Mn diffusion along the Σ7 (111) twist grain boundary in fcc Cu by RPBE (remark: the same calculation in r2SCAN missed its lab check) -> migration barrier of the Mn_Cu–V_Cu complex in the [3-2-1] direction 1.03 eV, migration barrier of the Mn_Cu–V_Cu complex in the [14-5] direction 1.03 eV